First-principles data

Q: What does r2SCAN+rVV10 give for monoclinic tantalum(V) bromide in C2/m, monoclinic?
A: The Ta 5d PDOS per atom integrated over occupied states is 3.4, the Br 4p PDOS per atom integrated over occupied states is 5.2 and the DOS-weighted average of E − E_VBM over occupied Br 4p states is -1.88 eV.

Task: estimate the r2SCAN meta-GGA result for monoclinic Ba1 Cs2 Nb2 O7 in C2/m, monoclinic.
Answer: Cs 5p PDOS per atom integrated over occupied states 5.9, DOS-weighted average of E − E_VBM over occupied Cs 5p states -7.09 eV, Ba 5p PDOS per atom integrated over occupied states 5.9, DOS-weighted average of E − E_VBM over occupied Ba 5p states -10.15 eV, Nb 4d PDOS per atom integrated over occupied states 2.6 and DOS-weighted average of E − E_VBM over occupied Nb 4d states -3.31 eV

Q: What does r2SCAN meta-GGA give for tetragonal ordered Hg0.5Zn0.5S2C2N2 in I-4, tetragonal?
A: The Hg 5d PDOS per atom integrated over occupied states is 10, the DOS-weighted average of E − E_VBM over occupied Hg 5d states is -5.76 eV, the Zn 3d PDOS per atom integrated over occupied states is 9.9, the DOS-weighted average of E − E_VBM over occupied Zn 3d states is -5.04 eV, the C 2p PDOS per atom integrated over occupied states is 2.1 and the DOS-weighted average of E − E_VBM over occupied C 2p states is -3.94 eV.

Q: What does r2SCAN+U give for monoclinic Fe1 O6 Sr1 Te1 in C2, monoclinic?
A: The O 2p PDOS per atom integrated over occupied states is 5.0 and the DOS-weighted average of E − E_VBM over occupied O 2p states is -2.79 eV.

Task: estimate the r2SCAN meta-GGA result for rhombohedral Ba2 Bi1 Ga1 O6 in R-3m, rhombohedral.
Answer: Ga 4s PDOS per atom integrated over occupied states 0.5, DOS-weighted average of E − E_VBM over occupied Ga 4s states -5.50 eV, Ga 4p PDOS per atom integrated over occupied states 0.7, DOS-weighted average of E − E_VBM over occupied Ga 4p states -3.30 eV, O 2p PDOS per atom integrated over occupied states 5.1 and DOS-weighted average of E − E_VBM over occupied O 2p states -1.67 eV

Task: estimate the r2SCAN+rVV10 result for orthorhombic Fr1 S1 Tl1 in Pnma, orthorhombic.
Answer: Tl 6s PDOS per atom integrated over occupied states 1.7, DOS-weighted average of E − E_VBM over occupied Tl 6s states -4.67 eV, Tl 6p PDOS per atom integrated over occupied states 1.3, S 3p PDOS per atom integrated over occupied states 4.9 and DOS-weighted average of E − E_VBM over occupied S 3p states -1.57 eV

Q: What does r2SCAN meta-GGA give for tetragonal P2 Se1 Y3 in I4/mmm, tetragonal?
A: The Y 4d PDOS per atom integrated over occupied states is 2.0, the P 3p PDOS per atom integrated over occupied states is 4.0, the phosphorus 3p band centre (filled states only, Fermi level at zero) is -3.07 eV, the Se 4p PDOS per atom integrated over occupied states is 4.6 and the selenium 4p band centre (filled states only, Fermi level at zero) is -4.99 eV.

Q: What does r2SCAN meta-GGA give for monoclinic Ge4 In1 Ir2 Y4 in C2/m, monoclinic?
A: The In 5p PDOS per atom integrated over occupied states is 2.2, the indium 5p band centre (filled states only, Fermi level at zero) is -2.92 eV, the Ge 4s PDOS per atom integrated over occupied states is 1.3, the germanium 4s band centre (filled states only, Fermi level at zero) is -9.36 eV, the Ge 4p PDOS per atom integrated over occupied states is 2.9 and the germanium 4p band centre (filled states only, Fermi level at zero) is -3.44 eV.